First-principles data

Sn3Cu3Ir4Zr4Sc3Sb4 (C2) was studied in r²SCAN, where its magnetic moment per atom equals 0.00 μ_B/atom.